DFT results

Task: estimate the r²SCAN+U+rVV10 result for PbMn4O7(SeO3) (P1).
Answer: bulk modulus B 63 GPa